Calculated properties

Calculations on the Ti_Zr defect in m-O2Zr (charge +1, spin 1/2, about C1 symmetry, nucleus: Zr with 7 O at 2.04 to 2.26 Å, 2.26 Å from the atom with the most spin) with HSE06 (remark: not checked against measurements; a lower, rearranged state exists) yield a quadrupolar coupling constant of ⁹¹Zr of -38.3 MHz and an asymmetry parameter of the electric-field-gradient (EFG) tensor of 0.38.
With transition-state theory on ωB97M-V//r2SCAN+rVV10, we obtain for the reaction O-H* + SiMe3(NEt2) → O-SiMe3* + HNEt2 (SiMe3(NEt2) = (diethylamino)trimethylsilane) on a-SiO2 with a surface OH coverage of 4.1 per nm² (in-plane cell area 1.45 nm², pressure of the gas 10 Pa) (remark: r2SCAN+rVV10 missed its lab check on sticking probabilities; one patch of a glass that a learned potential made; the adsorbed and transition states count from slightly different forms of the surface; the reference surface relaxed to a lower form; the slab has a lower form) an Arrhenius activation energy of the surface reaction starting from the adsorbed state at 250 °C of 0.43 eV and a log k (base 10, k in s⁻¹) for the surface reaction from the adsorbed state at 250 °C of 7.6.
Calculations on the gas-phase dissociative ionization e⁻ + SnMeI → SnMe + I⁺ + 2 e⁻ with r2SCAN-D4//ωB97X-D3(BJ) (remark: not checked against measurements) yield a 0 K thermochemical limit for the reaction of 13.22 eV.
With r²SCAN, we obtain for interstitial O near the interface of SiO2 on Si(001) under 1.5% biaxial compression (6.0 Å from interface 1 in a-SiO2, bonded to 2 Si for q = 0 and to 2 Si for q = -2) (remark: one site in one model; shallow levels aren't counted; probably a metastable form; the defect moves or rebonds away from this site; its depth differs with its charge) a Fermi-level-independent charge state within the band gap of Si of -2 e.
Calculations on a ferroelectric o-phase (Pca21) Hf0.5Zr0.5O2 (001) layer between two grounded N-terminated NbN (111) contacts (8 cation planes thick, ordered alloy, rock-salt NbN strained to fit the film, abrupt single-domain model, polarization counted from cubic fluorite, at the interface that the polarization points toward) with r2SCAN+rVV10 (remark: not checked against measurements; an electrode reconstructed; the film reconstructed here) yield an O(film)–Nb(electrode) contacts per unit interface area of 2.5 per nm², a shortest O(film)–Nb(electrode) distance of 2.14 angstrom, an average contact length d_avg from oxygen in the film to niobium in the electrode of 2.15 angstrom, a Hf(film)–N(electrode) contacts per unit interface area of 7.6 per nm², a shortest Hf(film)–N(electrode) distance of 2.21 angstrom and an average contact length d_avg from hafnium in the film to nitrogen in the electrode of 2.56 angstrom.
With r²SCAN, we obtain for an O atom (bonded to 2 Si at 1.62 Å with an angle of 139°; 4.4 Å into the amorphous SiO2 from the electrode's outer plane) in a stack of amorphous SiO2 between Mo(110) electrodes with 1.8 more O per nm² (remark: one small model of the interface; the stack has a lower, rebuilt form) a ground-state Bader charge of O of -1.68 e and a core-hole-induced increase in on-site electron occupation for bands within about 1 eV of EF of 0.00.
Calculations on the P_N defect in beta-N4Si3 (P63/m, #176) (N site, CN = 3 (Si), d_avg = 1.74 Å, M = 0 μB (q = 0), 1 μB (q = -1)) with HSE06 (remark: one charge is never the lowest (negative U)) yield an acceptor level (0/-1) above Ev of 5.30 eV and an acceptor level (0/-1) below Ec of 0.46 eV.
Calculations on oxygen vacancy (V_O) in low-density amorphous InGaZnO4 (ρ = 5.24 g/cm³) (168-atom supercell, sample 3, EF at the CBM, referenced to ½O2) with DD-PBE0 (remark: a learned potential made the glass; not checked against measurements; corrected for the glass's own relaxation) yield an E_f at the most stable site (q = +2) of 2.95 eV.
Calculations on BAs (F-43m) with RPBE yield an a-axis lattice constant of 4.839 angstrom. In the lab, it shows a = 4.777 Å (cubic, 298 K).
With r2SCAN+rVV10, we obtain for a shorted capacitor of wurtzite Al0.67Sc0.33N (0001) between Pt(111) electrodes (8 cation planes thick, ordered alloy with zigzag chains of the rarer cation, fcc Pt strained to fit the film, abrupt single-domain model, with 2/3 N added for each outermost cation at its top interface, polarized away from the top interface, planes counted from the interface that the polarization points away from) (remark: not checked against measurements; an electrode reconstructed) a layer-resolved density of states at EF for cation layer 1 of 0.012 per eV per cation, a layer-resolved density of states at EF for cation layer 2 of 0.0018 per eV per cation, a layer-resolved density of states at EF for cation layer 3 of 0.00030 per eV per cation, a layer-resolved density of states at EF for cation layer 4 of 9.4e-05 per eV per cation, a layer-resolved density of states at EF for cation layer 5 of 0.00036 per eV per cation and a layer-resolved density of states at EF for cation layer 6 of 0.00077 per eV per cation.
Calculations on the H_i–O_N complex in wurtzite GaN (P63mc, #186) (charge 0, Cs symmetry, local vibrational mode: the 3rd highest of 4) with r²SCAN yield a H→D isotope shift of the defect's harmonic vibrational frequency of -279.3 1/cm and a harmonic frequency ratio r = ω(H)/ω(D) for deuterium substitution of the defect's hydrogen of 1.329.
With ωB97M-V//ωB97X-D3(BJ), we obtain for the gas-phase electron-impact dissociative ionization e + GaHBr → GaBr⁺ + H + 2e (remark: not checked against measurements) a 0 K thermochemical limit for the reaction of 10.55 eV.
With r2SCAN + a Boltzmann size-effect model, we obtain for orthorhombic NiSi (Pnma, #62) (monocrystalline with (001) top facet, current flow in the plane of that facet and normal to [010], zero surface specularity) (remark: not checked against measurements; its bulk resistivity comes from a calculation that missed its lab check) a resistivity at 295 K for a film thickness of 5 nm of 13.7 micro-ohm cm, a resistivity at 295 K for a film thickness of 10 nm of 11.5 micro-ohm cm and a resistivity at 295 K for a film thickness of 20 nm of 10.1 micro-ohm cm.
Calculations on vanadium substituting for Hf in monoclinic HfO2 (spin state with total moment 2 μB for defect charge -1 and 3 μB for defect charge -2) with DD-r2SCAN (remark: such values missed their lab check) yield a vertical emission energy for radiative electron capture at charge state -1 of 0.45 eV and a vertical photoionization energy for electron emission from charge state -2 of 2.75 eV.
With ωB97M-V/C-PCM//B3LYP-D4, we obtain for the aqueous cleavage of the Si-O bond of Si(CH3)3-OSi(OH)3 (a cluster model of a silylated oxide or low-k film) by HF with acetic acid (3 extra explicit H2O, [preassociated etchant] = 1 M, associative mechanism) (remark: this method missed its lab check) a Gibbs energy change ΔG for forming the prereaction complex from the separated reactants at 25 °C of 14.3 kJ/mol, a relative Gibbs free energy of TS1 (Si-F bond forming and 2 H transfers, 25 °C, separated reactants set to zero) of 106.7 kJ/mol, a free energy of the adduct intermediate relative to the isolated reactants at 25 °C of 104.7 kJ/mol, a ΔG_TS2 (Si-O breaking + 3 H transfers, T = 25 °C, relative to the free reactants) of 112.1 kJ/mol and a relative free energy of the product complex (PC) at 25 °C, with the sum of the isolated reactants set to zero of 21.0 kJ/mol.
With optB88-vdW//rev-vdW-DF2, we obtain for NH3 adsorbed on Si-terminated C49-TiSi2(021) (axes a < c < b) (remark: the same calculation in rev-vdW-DF2 missed its lab check on binding energies) a harmonic ΔG_ads at 200 °C, 10 Pa of 0.45 eV, a harmonic ΔG_ads at 300 °C, 10 Pa of 0.68 eV and a harmonic ΔG_ads at 400 °C, 10 Pa of 0.91 eV.